DFT results

## low-density amorphous structure of InGaZnO<sub>4</sub> at 5.24 grams per cubic centimetre, O atom (bonded to 2 In, 1 Ga and 1 Zn at 1.88 to 2.32 Å), defect-free, quenched sample 3
LAK on r2SCAN geometries results
remark: such values missed their lab check; a learned potential made the glass
quadrupole coupling C_Q of ¹⁷O: -2.85 MHz